{"formula": "single Hf adatom on the Nb(110) surface", "xc": "RPBE", "remark": "the same calculation in r2SCAN+rVV10 missed its lab check on metal adatoms", "E_ads (vs. isolated atom, negative = bound) [eV]": -4.959}
{"formula": "single F adatom on bare CoSi2(111), ending in a Si-Co-Si trilayer", "xc": "r²SCAN+rVV10", "remark": "not checked against measurements", "E_ads (vs. isolated atom, negative = bound) [eV]": -4.886}
{"formula": "a single Sn adatom on Ta(110)", "xc": "PBEsol", "remark": "the same calculation in r2SCAN+rVV10 missed its lab check on metal adatoms", "E_ads (vs. isolated atom, negative = bound) [eV]": -4.409}
{"formula": "a single Co adatom on Ru(0001) with Ti in a quarter of its top layer", "xc": "PBEsol", "remark": "the same calculation in r2SCAN+rVV10 missed its lab check on metal adatoms; the added element's arrangement is assumed", "E_ads (vs. isolated atom, negative = bound) [eV]": -5.101}
{"formula": "a single Na adatom on Rh(100)", "xc": "PBEsol", "remark": "the same calculation in r2SCAN+rVV10 missed its lab check on metal adatoms", "E_ads (vs. isolated atom, negative = bound) [eV]": -2.684}
{"formula": "Sn monomer on bare RuAl(110)", "xc": "RPBE", "remark": "the same calculation in r2SCAN+rVV10 missed its lab check on metal adatoms", "E_ads (vs. isolated atom, negative = bound) [eV]": -3.813}
{"formula": "lone Ag adatom on a coherently strained 2 ML Ag overlayer on Mo(110)", "xc": "RPBE", "remark": "the same calculation in r2SCAN+rVV10 missed its lab check on metal adatoms; the added element's arrangement is assumed", "E_ads (vs. isolated atom, negative = bound) [eV]": -1.782}
{"formula": "single Pt adatom on the Ir(110) surface", "xc": "RPBE", "remark": "the same calculation in r2SCAN+rVV10 missed its lab check on metal adatoms", "E_ads (vs. isolated atom, negative = bound) [eV]": -5.177}
{"formula": "a single Ru adatom on monolayer 1T-PtS2", "xc": "PBEsol", "remark": "the same calculation in r2SCAN+rVV10 missed its lab check on metal adatoms; the adatom is metastable, as it's lower once it enters or rearranges the surface; functionals disagree on its spin", "E_ads (vs. isolated atom, negative = bound) [eV]": -4.301}
{"formula": "single Ru atom adsorbed on the H-passivated Si(100)-2×1 surface with one H per dimer atom", "xc": "r²SCAN+rVV10", "remark": "this method missed its lab check on metal adatoms; the adatom is metastable, as it's lower once it enters or rearranges the surface; it lies within the top layers, so is no ordinary adatom; functionals disagree on its spin", "E_ads (vs. isolated atom, negative = bound) [eV]": -4.531}